Simulation summary

When interstitial Br in TaC (Fm-3m) (most stable site, Br takes a site of C and pushes that atom out, Br next to 6 C and 6 Ta, host C displaced off the lattice sites) is calculated with DFT-r2SCAN, the closest Br-C contact is 2.40 Å, the closest Br-Ta contact is 2.49 Å and the distance from Br to the nearest ideal C lattice site (vacant) is 0.12 Å.